Simulation summary

## C (carbon) [Fd3̄m], N_i at the 90° Shockley partial, Burgers vector 1/6⟨112⟩, line along ⟨110⟩, glide plane (111), core structure: glide set, with the double-period reconstruction, one defect per 10.1 Å of line
DFT-r2SCAN results
remark: this method missed its lab check in Si; the core shifts or is rebuilt, so it depends on the defects' spacing
binding energy to the dislocation (positive if they attract, Fermi level 0.01 eV above the valence band): 7.59 eV
binding energy to the dislocation (positive if they attract, Fermi level 3.88 eV above the valence band): 6.31 eV

## Si (elemental silicon) [Fd3̄m], Si-site Mn impurity at the 30-degree Shockley partial dislocation, Burgers vector 1/6⟨112⟩, line along ⟨110⟩, glide plane (111), core structure: glide set, with its core atoms paired along the line, one defect per 15.4 Å of line
dielectric-dependent r2SCAN hybrid on r2SCAN geometries results
remark: the same calculation in r2SCAN missed its lab check
binding energy to the dislocation (positive if they attract, Fermi level at mid-gap, charge -1 at the core and 0 in the bulk): 1.05 eV